Calculated properties

ordered Sn0.5Ge0.5 (space group Fmmm, No. 69) by DFT-PBEsol -> DOS within ~0.4 eV of E_F 0.419 states/eV per atom
ordered W0.5Mo0.5Al5 (space group P312, No. 149), Sn at the Al position (site 5 of 5), 1 in 30 by DFT-PBEsol -> DOS within ~0.4 eV of E_F 0.201 states/eV per atom